Calculated properties

DFT (r2SCAN) gives rhombohedral TlInO3 in R-3 a principal component of the electric field gradient at the oxygen site of -5.18 ×10²¹ V/m², an asymmetry parameter η of the O EFG tensor of 0.79, a modulus of the oxygen nuclear quadrupole coupling e²Qq/h of 3.21 MHz and a highest NQR transition frequency for O of 0.878 MHz.